Computed values

Task: estimate the r²SCAN on r²SCAN+rVV10 geometries result for the adsorbed product of the step O-H* + InMe3 → O-InMe2* + CH4 on α-SiO2(0001) (quartz) with 9.7 geminal Si–OH groups per nm² (adsorption density 0.70 nm⁻²) (remark: the product may have lower forms).
Answer: shift of the vacuum level by the adsorbate (relative to the adsorbate-free surface) -0.34 eV

Task: estimate the harmonic transition-state theory on optB88-vdW//rev-vdW-DF2 result for SiH3CH3(ads) → SiH2CH3(ads) + H(ads) on Si-terminated RhSi(011), MnP structure with axes b < a < c, at an Cl precoverage of 8.8 nm⁻² (in-plane cell area 1.58 nm²) (remark: the same calculation in rev-vdW-DF2 missed its lab check on clean surfaces' barriers; may be too fast, as any rise to the separated fragments isn't counted).
Answer: log10 of the backward rate constant in s⁻¹ (300 °C, per site at unit coverages) 5.2

Task: estimate the HSE06 result for an Ag interstitial defect in corundum (Al2O3) (charge 0, spin 1/2, about C3 symmetry, nucleus: O with 4 Al at 1.80 to 2.00 Å, 4.42 Å from the atom with the most spin, mean of 3 alike) (remark: this charge is never the stable one).
Answer: isotropic ¹⁷O hyperfine coupling a -8.86 MHz, axial ¹⁷O hyperfine coupling b (A∥ = a + 2b) -0.66 MHz, quadrupole coupling eQVzz/h of ¹⁷O -2.34 MHz, field-gradient asymmetry η 0.89, net spin on the atom (in its Voronoi cell) 0.004 electrons and net s spin on the atom (in its PAW sphere) 0.001 electrons

Q: What does r²SCAN give for HfO2 (Pbcn, SG 60) (epitaxial constraint: polar phase (101), biaxial strain +3%, orientation chosen by lowest energy for this phase) (remark: not checked against measurements)?
A: The energy relative to the polar Pca21 film is -40.6 meV per formula unit.